First-principles data

Crystal & Symmetry & Functional & m_e* [m_0] \\
\hline
ordered AlP0.25As0.25Sb0.5 & I-42m, tetragonal & MGGAC & 0.34 \\